{"formula": "VNb2CN2", "sg": "I4/mmm", "xc": "GAM", "mean atomic volume [Å3/atom]": 10.7}